First-principles data

O vacancy near the interface of SiO2 on the polar faces of 4H-SiC, 3.1 Å into the amorphous SiO2 from interface 1, the Si face, (0001), of 4H-SiC against SiO2 by HISS (remark: one site in one model; the same calculation in HSE06 missed its lab check) → trap energy ET − EV for the +2/0 transition, with EV of 4H-SiC 1.00 eV